| formula | space group | case | method | remark | result |
|---|---|---|---|---|---|
| (110) Pt3Ni7 surface | Pmm2 | t_film = 8.4 Å | HSE06 | doubtful: it includes the strain energy of another functional's geometry | surface energy 1.22 J/m2 |
| (10-10) MnNi3Ga2 surface | P-3m1 | t_film = 14.0 Å | PBEsol | - | surface energy 1.94 J/m2 |
| ZnPt17Si9 | Cm | - | r²SCAN | - | density of states within about 0.4 eV of the Fermi level 0.128 states/eV per atom |
| Sr2NiCuAs2 | P-6m2 | neutral Cu antisite on the As site (next to 3 Cu), 24-atom host supercell, chemical potentials taken from the elemental phases | HSE06 | doubtful: it includes the strain energy of another functional's geometry | formation energy 3.06 eV |